[GGA-PBE] orthorhombic NbSi3C2Ge2 (space group Cmm2, orthorhombic): electronic DOS in a window of about ±0.2 eV centered on the Fermi energy = 0.425 states/eV per atom